Computed values

| formula | case | functional | remark | base-10 logarithm of the per-site net rate in s⁻¹ at 150 °C, assuming no competing reactions | base-10 logarithm of the per-site net rate in s⁻¹ at 250 °C, assuming no competing reactions | base-10 logarithm of the per-site net rate in s⁻¹ at 350 °C, assuming no competing reactions |
|---|---|---|---|---|---|---|
| a-HfO2 with an OH site density of 6.7 sites/nm² | reaction [C2H2N3]* + HfCp(NMe2)3 → NMe2* + [C2H2N3]Hf(C5H5)(NMe2)2* (HfCp(NMe2)3 = (cyclopentadienyl)tris(dimethylamido)hafnium) at a full inhibitor layer of 1,2,4-triazole (bound by triazole + OH* → C2H2N3* + H2O; 4.2 per nm²), less one molecule per cell,, 10 Pa gas pressure, 1.19 nm² cell | transition-state theory on ωB97M-V//r2SCAN+rVV10 | not checked against measurements; an unconfirmed saddle; one patch of a glass that a learned potential made; the product can fall back, so it assumes a further step that takes 1 s; with estimated vibrations | -11.1 | -11.9 | -13.0 |